DFT (r2SCAN) predicts that Pd at the Σ9 (111)/(-1-15)[1-10] asymmetric tilt grain boundary in fcc Cu (one solute atom per 1.00 nm²) (remark: not checked against measurements) has a FS segregation energy with the solute in its most stable site on either fracture surface, substitutional site in bulk Cu as zero (negative = bound) of -0.25 eV.
HSE06 on r2SCAN+rVV10 geometries predicts that AlN, layered hexagonal, buckling suppressed by constraint, cation-site dopants Ca (16.7%) and Zr (16.7%) (+2% biaxial strain relative to the wurtzite phase's (0001) plane, one Al₃₂Ca₈Zr₈N₄₈ SQS cell) (remark: not checked against measurements) has a relative energy (wurtzite film = 0) of 197.6 meV per formula unit.
ωB97M-V/SMD//B3LYP-D4 gives the intermediate in the aqueous cleavage of the Si-H bond of Si(GeH3)3-H (a cluster model of SiGe) by NH2O⁻ (3 further explicit waters, etchant at 1 mol/L, associative path; at this point: adduct) a Wiberg bond index of the Si–H bond to the leaving group of 0.88, a net atomic charge of the silicon centre from intrinsic atomic orbitals of 0.46 e, a net atomic charge of the leaving H from IAO population analysis of -0.16 e and a Wiberg bond index (WBI) for the new Si-O bond of 0.39.
r2SCAN-D4/SMD//B3LYP-D4 predicts that wet-chemical cleavage of Si(OSiH₃)₂(SiH₃)-H at the Si-H bond by OH⁻ together with N(CH₃)₄⁺ in aqueous medium, as a model of native oxide on Si (3 additional explicit water molecules, 1 M preassociated etchant, alternative associative pathway, not the lowest path found) (remark: this method missed its lab check) has a Δ‡G at 25 °C (greatest increase from the reactants or any preceding local minimum) of 30.5 kJ/mol.
r2SCAN+rVV10 on rescaled r2SCAN geometries predicts that B bound to the Zr vacancy in ZrN in Fm-3m, #225 (B coordinated by 3 N, vacancy formation energy included, referenced to α-rhombohedral B and elemental Zr) (remark: not checked against measurements) has a solution energy without ZPE correction of 4.94 eV.
HSE06 on r2SCAN geometries gives a Ga atom (bonded to 5 O; 3.79 Å from the defect) at an O vacancy holding one H (charge +1; as H on metal; the missing O was bonded to 3 Ga; nearest metals Ga at 1.8 Å, Ga at 2.2 Å, Ga at 2.3 Å, Ga at 3.1 Å and Ga at 3.6 Å) in amorphous-phase Ga₂O₃ (remark: such values missed their lab check; a learned potential made the glass) a quadrupole interaction constant C_Q of the ⁷¹Ga nucleus of 12.1 MHz.
hybrid DFT (HSE06) predicts that a substitutional fluorine impurity (F_O) in amorphous InGaZnO₄ prepared by melt quenching at 270 K/ps (originally fourfold-coordinated O site, 1.88 Å to Ga, 2.18 Å to In, 2.22 Å to Ga, 2.30 Å to In, Fermi level at the bottom of the conduction band, ½F₂ and ½O₂ as references) (remark: a learned potential made the glass; not checked against measurements; one site in one model; may include the glass's own relaxation; includes a lasting rearrangement of the glass) has a defect formation energy, q = -1 of -0.42 eV.
HSE06 on r2SCAN geometries gives an O atom (bonded to 3 Ga; 2.94 Å from the defect) at an O vacancy (charge +2; the missing O was bonded to 3 Ga; nearest metals Ga at 2.2 Å, Ga at 2.6 Å, Ga at 2.6 Å, Ga at 3.1 Å and Ga at 3.2 Å) in amorphous oxide of In and Ga in the atomic ratio 1:2 (remark: such values missed their lab check; a learned potential made the glass; includes a lasting rearrangement of the glass) a C_Q(¹⁷O) of 5.51 MHz.
LAK gives Mg on Hf's site in a stack of monoclinic HfO2(010) between Mo(110) electrodes with 5.6 more O per nm² (10.6 Å from the electrode's outer plane at interface 2, in the monoclinic HfO2, at a site bonded to 7 O, 9.4×10¹³ per cm²) (remark: one site in one model; includes a wider rearrangement of the stack; a lone defect's would differ; not checked against measurements) a defect formation energy with E_F at the electrode Fermi level, relative to bulk hcp Mg and hcp Hf of 2.23 eV.
r2SCAN+rVV10 with HSE06 band edges gives Pt_As in α-As₂Te₃ in C2/m, #12 (4i Wyckoff site, 6 Te neighbours, mean distance 2.87 Å) (remark: a further charge may be stable; this method missed its lab check) a stable dopant charge state q (the only one) of 1 e.
LAK on r2SCAN geometries predicts that an In atom (bonded to 4 O; 3.14 Å from the defect) at interstitial H (charge -1; as a hydroxyl; nearest metals Zn at 2.6 Å, In at 2.7 Å, In at 3.0 Å, In at 3.1 Å and In at 3.1 Å) in amorphous InGaZnO_x (In/Ga/Zn molar ratio 2/1/1) (remark: such values missed their lab check, which had only other elements; a learned potential made the glass; metals trap two of the electrons, and in HSE06 such forms are almost never as stable as charge +1; includes a lasting rearrangement of the glass) has an indium-115 quadrupolar coupling C_Q of 256 MHz.
RPBE gives boundary diffusion of Zr in hcp Ru along the (11-21)[1-100] symmetric tilt boundary (remark: the same calculation in r2SCAN missed its lab check) a relative energy of substitutional Zr, referenced to the most stable Zr state there of 0.00 eV and an energy of the Zr_Ru–v_Ru pair above the most favourable Zr configuration there of 1.16 eV.